DFT (r2SCAN) run on SrAu5 in R32 finished: Re εr at 633 nm wavelength = -11, imaginary part of the dielectric function at 633 nm = 12
DFT (r2SCAN) run on Sc2Mg2Au3 in R-3m finished: Re εr at 633 nm wavelength = -9.8, imaginary part of the dielectric function at 633 nm = 18